| Crystal | Space group | Method | me* [m_0] |
|---|---|---|---|
| cesium hexafluorogermanate | Fm3̄m | DFT (r2SCAN) | 0.59 |